Au2SnBi [Cm] was studied in DFT (PBEsol), where its energy difference ΔE with respect to the Pmmn ordered configuration equals 7.442 meV atom⁻¹.
Within DFT (PBEsol), Mg2SSe [P4/mmm] is found to have an energy difference ΔE with respect to the Pmmn ordered configuration of 11.03 meV atom⁻¹.